PBEsol predicts that ZnIn3AsSe4 [P1] (remark: doubtful) has an average ε_∞ of 9.157 and an isotropically averaged refractive index n(λ → ∞) of 3.026.

r2SCAN gives triclinic In2P2S2Te3Se3 [P1] (remark: doubtful) an average ε_∞ of 7.062 and an isotropically averaged refractive index n(λ → ∞) of 2.657.

r2SCAN+D3(BJ)-ATM predicts that monoclinic MgBe2ZnSe3S [Cm] has an average ε_∞ of 5.295 and an isotropically averaged refractive index n(λ → ∞) of 2.301.

r2SCAN gives KPS3 [Immm] an average ε_∞ of 3.774 and an isotropically averaged refractive index n(λ → ∞) of 1.943.

EV93 predicts that Li4H2O2BrCl [Pm] has an average ε_∞ of 2.764 and an isotropically averaged refractive index n(λ → ∞) of 1.663.

PBEsol+U gives RaZrO3 [Pm-3m] an average ε_∞ of 5.012, an isotropically averaged refractive index n(λ → ∞) of 2.239 and a Δn (n_e − n_o) of 0.000.

PBEsol predicts that triclinic CsRb3H4Se4 [P1] has an average ε_∞ of 3.203 and an isotropically averaged refractive index n(λ → ∞) of 1.790.

PBEsol gives Ba2Lu2O5 [Ima2] an average ε_∞ of 4.153 and an isotropically averaged refractive index n(λ → ∞) of 2.038.